According to HSE03, MgHgZnTe3 (Cm, monoclinic) (remark: doubtful: it includes the strain energy of another functional's geometry) has an E_rel (reference: P3m1 ordering, 33% unlike pairs) of 1.305 meV/atom.

At the DFT (PBE) level, ordered Ga0.5Al0.5N (P3m1, trigonal) (ordered P3m1 structure with 50% unlike-atom pairs) (remark: doubtful: it includes the strain energy of another functional's geometry) shows an E_rel (reference: P3m1 ordering, 33% unlike pairs) of 0.573 meV/atom.

According to rigid-ion Morse (force field), MgZnO2 (P3m1) (P3m1 order with 50% unlike pairs) has an E_rel (reference: P3m1 ordering, 33% unlike pairs) of -0.156 meV/atom.